First-principles data

r2SCAN+rVV10 gives Na2TcI6 (space group R-3) a ΔEf of -0.89 eV/atom.